Task: estimate the r²SCAN-L result for tetragonal IrPd<sub>3</sub>In<sub>4</sub> in P4/mmm.
Answer: N(E) within ~0.2 eV of E<sub>F</sub> 0.306 states/eV per atom